Calculated properties

With DFT (r2SCAN), we obtain for Sc3S (Cmcm) an average vibrational frequency of the scandium atoms of 191 cm⁻¹ and an average vibrational frequency of the sulfur atoms of 225 cm⁻¹. With r²SCAN+rVV10, we obtain for ZnSiP (Cm) an average vibrational frequency of the zinc atoms of 141 cm⁻¹, an average vibrational frequency of the silicon atoms of 322 cm⁻¹ and an average vibrational frequency of the phosphorus atoms of 299 cm⁻¹. Calculations on LaTi3O7 (P21/m) with r²SCAN+U yield an average vibrational frequency of the lanthanum atoms of 115 cm⁻¹, an average vibrational frequency of the titanium atoms of 301 cm⁻¹ and an average vibrational frequency of the oxygen atoms of 416 cm⁻¹. Calculations on YCoC (P42/mmc) with DFT (r2SCAN) yield a first moment of the normalized phonon density of states of 316 cm⁻¹, a TD derived from the average phonon frequency of 606 K, a largest phonon band gap of 248 cm⁻¹, an E_ZPE of 58.8 meV atom⁻¹ and a constant-volume specific heat capacity at 298 K of 0.375 kJ/(kg K). Calculations on ZnS (P3m1, no. 156) with DFT (r2SCAN) yield an average vibrational frequency of the zinc atoms of 151 cm⁻¹ and an average vibrational frequency of the sulfur atoms of 278 cm⁻¹. With DFT (r2SCAN), we obtain for Gd(SO4)Cl (P21/c, no. 14) an average vibrational frequency of the gadolinium atoms of 119 cm⁻¹, an average vibrational frequency of the sulfur atoms of 699 cm⁻¹, an average vibrational frequency of the chlorine atoms of 167 cm⁻¹ and an average vibrational frequency of the oxygen atoms of 512 cm⁻¹. Calculations on AgZn2AlS4 (I-42m, no. 121) with DFT (r2SCAN) yield an average vibrational frequency of the silver atoms of 77 cm⁻¹, an average vibrational frequency of the zinc atoms of 142 cm⁻¹, an average vibrational frequency of the aluminum atoms of 334 cm⁻¹ and an average vibrational frequency of the sulfur atoms of 270 cm⁻¹. With r²SCAN+rVV10, we obtain for CdSnSbP (Cc, no. 9) a first moment of the normalized phonon density of states of 155 cm⁻¹, a TD derived from the average phonon frequency of 298 K, a largest phonon band gap of 85 cm⁻¹, an E_ZPE of 28.9 meV atom⁻¹ and a constant-volume specific heat capacity at 298 K of 0.244 kJ/(kg K). Calculations on Ba2ZnWO6 (Fm-3m) with DFT (r2SCAN) yield an average vibrational frequency of the barium atoms of 110 cm⁻¹, an average vibrational frequency of the zinc atoms of 153 cm⁻¹, an average vibrational frequency of the tungsten atoms of 195 cm⁻¹ and an average vibrational frequency of the oxygen atoms of 403 cm⁻¹. Calculations on Sr3TbRhO6 (R-3c, no. 167) with DFT (r2SCAN) yield an average vibrational frequency of the strontium atoms of 144 cm⁻¹, an average vibrational frequency of the terbium atoms of 156 cm⁻¹, an average vibrational frequency of the rhodium atoms of 250 cm⁻¹ and an average vibrational frequency of the oxygen atoms of 387 cm⁻¹. With DFT (r2SCAN), we obtain for RbGdW2O8 (C2/c, no. 15) an average vibrational frequency of the rubidium atoms of 98 cm⁻¹, an average vibrational frequency of the gadolinium atoms of 131 cm⁻¹, an average vibrational frequency of the tungsten atoms of 202 cm⁻¹ and an average vibrational frequency of the oxygen atoms of 462 cm⁻¹. With DFT (r2SCAN), we obtain for Mn5GaSe8 (F-43m, no. 216) an average vibrational frequency of the manganese atoms of 166 cm⁻¹, an average vibrational frequency of the gallium atoms of 152 cm⁻¹ and an average vibrational frequency of the selenium atoms of 131 cm⁻¹. With r²SCAN+rVV10, we obtain for InSiTe3 (P-31m, no. 162) an average vibrational frequency of the indium atoms of 93 cm⁻¹, an average vibrational frequency of the silicon atoms of 333 cm⁻¹ and an average vibrational frequency of the tellurium atoms of 99 cm⁻¹. Calculations on Sr2BiScO6 (P21/c, no. 14) with DFT (r2SCAN) yield an average vibrational frequency of the strontium atoms of 130 cm⁻¹, an average vibrational frequency of the bismuth atoms of 169 cm⁻¹, an average vibrational frequency of the scandium atoms of 283 cm⁻¹ and an average vibrational frequency of the oxygen atoms of 374 cm⁻¹. With DFT (r2SCAN), we obtain for half-Heusler TiCoSb an average vibrational frequency of the titanium atoms of 238 cm⁻¹, an average vibrational frequency of the cobalt atoms of 230 cm⁻¹ and an average vibrational frequency of the antimony atoms of 164 cm⁻¹. Calculations on Y2O2Te (Fddd, no. 70) with DFT (r2SCAN) yield an average vibrational frequency of the yttrium atoms of 168 cm⁻¹, an average vibrational frequency of the oxygen atoms of 388 cm⁻¹ and an average vibrational frequency of the tellurium atoms of 102 cm⁻¹.